DFT results

formula; symmetry; case; experiment; method; remark; result
SnIn4S7; P-3m1; -; -; r²SCAN+rVV10; -; formation energy per atom -0.73 eV per atom
Ni2In-type barium difluoride; -; at 16 GPa; BaF2 (Fm-3m) at ambient pressure: refractive index 1.42 (at 10000 nm); r²SCAN+D3(BJ); -; "photon energy at which the absorption coefficient reaches 10 μm⁻¹ 8.118 eV; reflectance R at λ = 589 nm 6.784 %; refractive index at a wavelength of 589 nm 1.704; absorption index k at 589 nm 0.000; refractive index at a wavelength of 193 nm 1.867; absorption index k at 193 nm 0.000"
NbAu3; Pmmn; -; -; SevenNet-0 (machine-learned potential); -; "G_H 16.34 GPa; isotropic Young's modulus in the Voigt–Reuss–Hill (VRH) scheme 47.42 GPa; Poisson's ratio (Voigt–Reuss–Hill average) 0.451; longitudinal acoustic velocity (polycrystalline average) 3.409 km/s; transverse acoustic velocity v_T in polycrystalline form 1.014 km/s; elastic Debye temperature θ_D 131.6 K"
AgCu2VSe4; P-42m; -; -; PBEsol; -; formation energy per atom -0.41 eV per atom
UCuSn; P63/mmc; +3% biaxial strain in the (0001) plane; unstrained UCuSn (CaIn2 type, P63/mmc): band gap 0 eV (a metal, no gap); PBEsol+SOC; -; calculated bandgap energy 0.00 eV
Y3ScO6; R3; -1.6% uniaxial strain along [0001]; -; AK13; -; electron band mass 2.61 mₑ
LaMnPtGe2; I-4m2; -; -; PBEsol; -; magnetic moment 0.00 μ_B/atom
HfNi4S4; I-42m; -; -; r²SCAN+rVV10; -; formation energy per atom -0.60 eV per atom
SiC2N4; Pn-3m; +3% biaxial strain in the (001) plane, other dimensions held; -; PBEsol+D3(BJ); -; "E(ε) − E(0) 23.64 meV atom⁻¹; ⟨σ_∥⟩ (tension positive) 5.873 GPa"
C2Cl6Zn; P21/c; at 2 GPa; -; rVV10; -; calculated bandgap energy 2.96 eV
Pd5Au; C2/m; -; -; EAM (force field); without LO-TO splitting; top zone-centre optical mode 200 cm-1
Nb3Ru2Mo3; Immm; -; -; PBEsol; -; elastic Debye temperature θ_D 344.3 K
W2HfS5Te; P3m1; -; -; r²SCAN+D3(BJ); -; DOS within ~0.2 eV of E_F 0.156 states/eV per atom
NbMo2Pt2Ge6; Cm; -; -; PET-OMat-S (machine-learned potential); without LO-TO splitting; top zone-centre optical mode 237 cm-1
ScAl2SiNO; R-3m; -; -; r²SCAN; -; "crystal density 3.215 g/cc; mean NN distance 2.070 Å; lattice parameter a 3.212 Å; unit-cell parameter c 54.47 Å; average Si-site bond length (3 nearest neighbors) 2.480 Å"
Cu2SnSb; Pmc21; on the lattice of Au2SnSb; -; r²SCAN; doubtful; DOS within ~0.4 eV of E_F 0.439 states/eV per atom
BaLiSeF; P4/nmm; -; -; r²SCAN-L; -; formation energy per atom -2.64 eV per atom
Sc3HfCo4; Pmmm; -; -; MACE-MPA-0 (machine-learned potential); without LO-TO splitting; top zone-centre optical mode 242 cm-1
ordered Zn0.5Hg0.5S0.25Se0.75; P3m1; +0.8% biaxial strain in the (0001) plane; -; PBEsol+U; -; "E(ε) − E(0) 0.833 meV atom⁻¹; ⟨σ_∥⟩ (tension positive) 0.770 GPa"
YAu2InAl; P4/nmm; -; -; SevenNet-l3i5 (machine-learned potential); -; lowest q = 0 optical phonon frequency ν_opt (minus sign if imaginary) 31.23 cm-1
Zr2TiNi2Si3; Cmc21; -; -; PBEsol; -; formation energy per atom -0.94 eV per atom
BaCoO2; P4/nmm; -; -; rigid-ion Morse (force field); not the ground state; "elastic stiffness constant C11 118.7 GPa; elastic stiffness constant C12 129.4 GPa; elastic stiffness constant C13 29.68 GPa; elastic stiffness constant C33 163.7 GPa; elastic stiffness constant C44 25.57 GPa"
ordered Hf2NiAs0.75P0.25; Cm; +1.5% biaxial strain in the (001) plane; -; r²SCAN; -; "DOS within ~0.4 eV of E_F 0.615 states/eV per atom; E(ε) − E(0) 7.068 meV atom⁻¹; ⟨σ_∥⟩ (tension positive) 4.294 GPa"
Ge6SnSi3C6; Pm; +2% biaxial strain in the (001) plane; -; PET-OMat-S (machine-learned potential); -; "E(ε) − E(0) 11.00 meV atom⁻¹; ⟨σ_∥⟩ (tension positive) 5.967 GPa"
YPo; P63/mmc; -; -; PBEsol+SOC; doubtful: it includes the strain energy of another functional's geometry; formation energy per atom -0.85 eV per atom
ordered PbS0.25Se0.25Te0.5; C2; -; -; HSE06; doubtful: the cells may differ in a second way, such as a distortion that only some of them made, so their differences needn't come from the stated change; energy per atom referenced to the Pmmm atomic arrangement -27.18 meV atom⁻¹
NbCo2Pt; P4/mmm; on the lattice of VCo2Pt; -; r²SCAN; -; "mean NN distance 2.597 Å; average Nb-site bond length (12 nearest neighbors) 2.600 Å"
Pb5H10N2Te2; C2/c; at 6 GPa; -; r²SCAN+rVV10+SOC; -; electron band mass 0.59 mₑ
MnPd3Co3Pt; P4mm; on the lattice of MnFe3Co3Pt; -; HSE06; doubtful: it relaxed to a cell whose proportions differ from the given one's by over 8%; "DOS within ~0.2 eV of E_F 0.308 states/eV per atom; spin polarization around the Fermi energy -21.59 %; largest on-site spin moment 4.209 μB"
Mg2CdBr6; C2/m; -; -; LDA; -; electron band mass 0.49 mₑ
YFeGa; P4/nmm; +1% biaxial strain in the (110) plane; -; PET-OMAD-S (machine-learned potential); -; "E(ε) − E(0) 1.710 meV atom⁻¹; ⟨σ_∥⟩ (tension positive) 1.487 GPa"
Hg4Mg2SeTe5; Cm; -; -; HSE06; -; calculated bandgap energy 0.73 eV